{"formula": "Ag2Al2Te3Se", "sg": "C2", "xc": "r²SCAN+rVV10", "enthalpy of formation [eV atom⁻¹]": -0.5}
{"formula": "InSbSe", "sg": "Pnma", "case": "temperature: 600, bands: hse06, doping: 19", "xc": "r²SCAN's bands fitted to HSE06's (with spin-orbit coupling)", "bandgap of the input band structure (HSE06 with spin-orbit coupling, negative if the bands overlap) [eV]": 1.39}